Calculated properties

Hg3VSe2F6 in C2/m / r2SCAN+U+rVV10 / magnetic moment at the V site 0.79 μ_B
Sr3Pd3Si2 in Pnma / r²SCAN / ρλ along the worst axis 50.6 ×10⁻¹⁶ Ω m²
sodium cadmium sulfate in C2/c / r²SCAN / me* 0.58 m_e
Li2Ga2Te3Se in C2 / r2SCAN+rVV10 / hole effective mass at 15 degrees from the crystallographic a direction 0.24 m_e / hole effective mass along the b axis 0.97 m_e / mh at 15° to the (001) plane normal 3.3 m_e